Computed values

| Formula | Space group | System | Method | Remark | Result |
|---|---|---|---|---|---|
| Hf2Sn2S5Se3 | P3m1 | Al substituting for Sn (next to 3 S and 3 Se), 1 in 6 | rVV10 | doubtful | net spin moment of the cell 0.112 μB; largest spin moment on one atom 0.028 μB |
| Al1 In6 P6 Sb1 | R3m | neutral In vacancy defect (v_{In}) (site 3 of 6), 42-atom cell | mBEEF | doubtful: the moment doesn't fit the electron count, so bands are partly filled on this k-mesh | net spin moment of the cell 0.556 μB; largest spin moment on one atom 0.064 μB |
| Hf1 O6 Pb2 Sn1 | R3 | Ga replacing Pb (Ga_{Pb}) (site 1 of 2), 1 in 6 | DFT (PBEsol) | - | net spin moment of the cell 1.001 μB; largest spin moment on one atom 0.392 μB |
| AlSCl | P21/m | neutral S-on-Cl antisite, 48-atom cell | rVV10 | - | net spin moment of the cell 1 μB; largest spin moment on one atom 0.533 μB |
| Ac1 Cs1 S1 Se1 | R3m | neutral H interstitial defect (H_{i}), 28-atom cell | hybrid DFT (HSE06) | doubtful | net spin moment of the cell 1 μB |
| barium zinc diphosphate | P-1 | Sb replacing Zn (Sb_{Zn}), 1 in 4 | DFT (PBEsol) | - | net spin moment of the cell 1 μB; largest spin moment on one atom 0.247 μB |
| hexagonal YGaO3 | P63cm | Re substituting for Ga, 1 in 6 | DFT (PBEsol) | doubtful: the moment doesn't fit the electron count, so bands are partly filled on this k-mesh | net spin moment of the cell 3.5 μB; largest spin moment on one atom 1.665 μB |
| perovskite yttrium orthoscandate | - | Re replacing Sc (Re_{Sc}), 1 in 8 | r²SCAN+rVV10 | - | net spin moment of the cell 2 μB; largest spin moment on one atom 1.190 μB |